r²SCAN gives RuCuCe2Si2 in P-4m2 an average DOS within approximately ±0.2 eV of the Fermi level of 1.317 states/eV per atom, a spin polarization around the Fermi energy of 51.02 % and a maximum local spin moment of 0.951 μ_B.
HSE predicts that Pd3Te8 in R-3 (remark: doubtful: it includes the strain energy of another functional's geometry) has an E_form of -0.28 eV atom⁻¹.
GGA-PBEsol gives rhombohedral GaLaO3 (shear strain of +1.8% between the [0001] and [1-100] directions) a harmonic average of the effective mass of holes over crystal directions of 1.350 m0, a strain-induced change in total energy of 0.791 meV per atom and a shear stress τ of 1.278 GPa.
r²SCAN gives Al2Cu3AgIr2 in R3m (biaxially strained by -1% in the (0001) plane) an atomic volume of 13.2 Å³/atom.
LDA gives C6H4ClAs3 in P-1 a calculated smallest direct gap of 1.036 eV.
GLLB-SC predicts that CSe2 in Pbcn (remark: doubtful) has a CBM effective mass of 1.46 m0.
r²SCAN gives GaNi3 in I4/mmm a Θ_D (elastic) of 413.4 K.
GGA-PBEsol predicts that InHg2AgSe2S2 in P1 has an E − E(Fmm2 ordering) of -0.651 meV per atom.